Simulation summary

orthorhombic WGe₅C₆ [C222] by HSE06 => calculated energy band gap 0.0 eV
orthorhombic RbTaO₃ [Cmmm] by r2SCAN => calculated energy band gap 2.6 eV
orthorhombic YMnAl₂ [Cmcm] by HSE06 => calculated energy band gap 0.0 eV
monoclinic Mg₂HfTiN₄ [P2/m] by HSE06 => calculated energy band gap 1.6 eV
monoclinic BaMgC₂N₄ [P2/m] by N12-SX => calculated energy band gap 3.9 eV
CaMg2Se3 [P-3m1] by r2SCAN => calculated energy band gap 2.9 eV
monoclinic K₂Li₃I₅ [C2/m], applied [001]–[010] shear of +5.4% by AM05 => calculated energy band gap 3.9 eV
tetragonal BaMn₂Bi₂ [I4/mmm] by HISS => calculated energy band gap 0.8 eV
rhombohedral In₃Ga₂As₄Sb [R3m] by HISS => calculated energy band gap 0.0 eV
GaAl4N2P3 [I-4m2], +1.6% biaxial strain in the (001) plane, other dimensions held by HSE06 => calculated energy band gap 0.7 eV
hexagonal LiLuZn [P6̄2m] by AM05 => calculated energy band gap 0.0 eV
monoclinic In₂SSe₂ [Cc] by DSH => calculated energy band gap 2.4 eV